Calculated properties

formula	space group	theory	result
AuNa₂	I4/mcm	r2SCAN	free-carrier plasma frequency 5.77 eV; rms Fermi velocity ⟨v_F²⟩^(1/2) 10.5 ×10⁵ m/s; ρ·λ 16.2 ×10⁻¹⁶ Ω m²; ω_p,min 4.37 eV; Drude plasma energy (maximum over directions) 7.86 eV; ρλ product along the best axis 9.64 ×10⁻¹⁶ Ω m²
V3B3C	Cmcm	r2SCAN	free-carrier plasma frequency 3.55 eV; rms Fermi velocity ⟨v_F²⟩^(1/2) 3.33 ×10⁵ m/s; ρ·λ 13.9 ×10⁻¹⁶ Ω m²; ω_p,min 2.16 eV; Drude plasma energy (maximum over directions) 4.17 eV; ρλ product along the best axis 10.3 ×10⁻¹⁶ Ω m²
La₅AsTe₄	I4/mmm	r2SCAN+rVV10	free-carrier plasma frequency 3.89 eV; rms Fermi velocity ⟨v_F²⟩^(1/2) 5.86 ×10⁵ m/s; ρ·λ 19.8 ×10⁻¹⁶ Ω m²; ω_p,min 3.09 eV; Drude plasma energy (maximum over directions) 4.24 eV; ρλ product along the best axis 16.8 ×10⁻¹⁶ Ω m²
RuPtSrO₆	P312	r2SCAN	free-carrier plasma frequency 1.23 eV; rms Fermi velocity ⟨v_F²⟩^(1/2) 1.31 ×10⁵ m/s; ρ·λ 45.0 ×10⁻¹⁶ Ω m²; ω_p,min 0.65 eV; Drude plasma energy (maximum over directions) 1.44 eV; ρλ product along the best axis 34.5 ×10⁻¹⁶ Ω m²
AlGaCr₆	Pm-3	r2SCAN	free-carrier plasma frequency 1.90 eV; rms Fermi velocity ⟨v_F²⟩^(1/2) 2.31 ×10⁵ m/s; ρ·λ 32.8 ×10⁻¹⁶ Ω m²
La₆Ge₃TeS₂	C2/m	r2SCAN+rVV10	free-carrier plasma frequency 1.16 eV; rms Fermi velocity ⟨v_F²⟩^(1/2) 3.11 ×10⁵ m/s; ρ·λ 126 ×10⁻¹⁶ Ω m²; ω_p,min 0.98 eV; Drude plasma energy (maximum over directions) 1.31 eV; ρλ product along the best axis 104 ×10⁻¹⁶ Ω m²
NbSrBaO₄	I4mm	r2SCAN	free-carrier plasma frequency 2.82 eV; rms Fermi velocity ⟨v_F²⟩^(1/2) 4.39 ×10⁵ m/s; ρ·λ 29.6 ×10⁻¹⁶ Ω m²; ω_p,min 0.32 eV; Drude plasma energy (maximum over directions) 3.44 eV; ρλ product along the best axis 19.9 ×10⁻¹⁶ Ω m²
Sr3Ag4Ge4	Immm	r2SCAN	free-carrier plasma frequency 4.01 eV; rms Fermi velocity ⟨v_F²⟩^(1/2) 6.11 ×10⁵ m/s; ρ·λ 19.3 ×10⁻¹⁶ Ω m²; ω_p,min 3.83 eV; Drude plasma energy (maximum over directions) 4.22 eV; ρλ product along the best axis 17.6 ×10⁻¹⁶ Ω m²
LaYPd4Ge2	P-6m2	r2SCAN	free-carrier plasma frequency 5.08 eV; rms Fermi velocity ⟨v_F²⟩^(1/2) 5.81 ×10⁵ m/s; ρ·λ 12.2 ×10⁻¹⁶ Ω m²; ω_p,min 3.56 eV; Drude plasma energy (maximum over directions) 5.69 eV; ρλ product along the best axis 10.3 ×10⁻¹⁶ Ω m²
In₄AgSr	Cmcm	r2SCAN	free-carrier plasma frequency 4.56 eV; rms Fermi velocity ⟨v_F²⟩^(1/2) 8.10 ×10⁵ m/s; ρ·λ 20.7 ×10⁻¹⁶ Ω m²; ω_p,min 4.07 eV; Drude plasma energy (maximum over directions) 5.13 eV; ρλ product along the best axis 17.7 ×10⁻¹⁶ Ω m²
Sc2Mg7	P-31m	r2SCAN	free-carrier plasma frequency 2.44 eV; rms Fermi velocity ⟨v_F²⟩^(1/2) 3.27 ×10⁵ m/s; ρ·λ 30.1 ×10⁻¹⁶ Ω m²; ω_p,min 2.35 eV; Drude plasma energy (maximum over directions) 2.48 eV; ρλ product along the best axis 29.6 ×10⁻¹⁶ Ω m²
Zn₂CuPt₂NiTi₂	P-4m2	r2SCAN	free-carrier plasma frequency 2.67 eV; rms Fermi velocity ⟨v_F²⟩^(1/2) 2.69 ×10⁵ m/s; ρ·λ 20.0 ×10⁻¹⁶ Ω m²; ω_p,min 2.56 eV; Drude plasma energy (maximum over directions) 2.73 eV; ρλ product along the best axis 19.7 ×10⁻¹⁶ Ω m²
Pd₃As	I-4	r2SCAN	free-carrier plasma frequency 2.62 eV; rms Fermi velocity ⟨v_F²⟩^(1/2) 3.27 ×10⁵ m/s; ρ·λ 25.1 ×10⁻¹⁶ Ω m²; ω_p,min 2.19 eV; Drude plasma energy (maximum over directions) 3.32 eV; ρλ product along the best axis 16.3 ×10⁻¹⁶ Ω m²
Fe₄LaB	P6/mmm	r2SCAN	free-carrier plasma frequency 2.94 eV; rms Fermi velocity ⟨v_F²⟩^(1/2) 2.82 ×10⁵ m/s; ρ·λ 19.0 ×10⁻¹⁶ Ω m²; ω_p,min 2.55 eV; Drude plasma energy (maximum over directions) 3.60 eV; ρλ product along the best axis 17.0 ×10⁻¹⁶ Ω m²
Fe3CoP4	Pm	r2SCAN	free-carrier plasma frequency 2.12 eV; rms Fermi velocity ⟨v_F²⟩^(1/2) 3.30 ×10⁵ m/s; ρ·λ 42.3 ×10⁻¹⁶ Ω m²; ω_p,min 1.86 eV; Drude plasma energy (maximum over directions) 2.31 eV; ρλ product along the best axis 38.5 ×10⁻¹⁶ Ω m²
Ta₂SeS₃	P-6m2	r2SCAN+rVV10	free-carrier plasma frequency 2.12 eV; rms Fermi velocity ⟨v_F²⟩^(1/2) 2.73 ×10⁵ m/s; ρ·λ 32.9 ×10⁻¹⁶ Ω m²; ω_p,min 0.89 eV; Drude plasma energy (maximum over directions) 2.52 eV; ρλ product along the best axis 24.0 ×10⁻¹⁶ Ω m²